Calculated properties

Crystal, Symmetry, Method, Result, observed
Si2(CN2)N2, Aea2, r2SCAN, D_calc 2.24 g/cm³; energy above the convex hull of competing phases 84 meV/atom; cohesive energy 5.92 eV per atom, -
Pa9Sc, P4/nmm, PBEsol, D_calc 14.98 g/cm³; DOS at the Fermi level 2.41 per eV per atom, -
LaPt4In, F-43m, r2SCAN+rVV10, D_calc 15.25 g/cm³; energy above the convex hull of competing phases -18 meV/atom; cohesive energy 6.11 eV per atom; DOS at the Fermi level 0.47 per eV per atom, -
RbYZnSe3, Cmcm, r2SCAN, D_calc 4.56 g/cm³; energy above the convex hull of competing phases -7 meV/atom; cohesive energy 3.97 eV per atom, -
CsMoO2F3, Imma, r2SCAN, D_calc 4.11 g/cm³; cohesive energy 4.80 eV per atom, "CsMoO2F3 (phase not stated): density 4.19 g/cm³ (powder, direct density measurement)"
Co3Si, Pm-3m, PBE, D_calc 8.08 g/cm³; energy above the convex hull of competing phases 84 meV/atom; cohesive energy 5.15 eV per atom; DOS at the Fermi level 1.41 per eV per atom, -
Na2DyCl5, P2_1/c, r2SCAN+rVV10, D_calc 3.02 g/cm³, -
Ni5Al3Si7, I-4m2, r2SCAN, D_calc 4.74 g/cm³; cohesive energy 4.94 eV per atom; DOS at the Fermi level 0.20 per eV per atom, -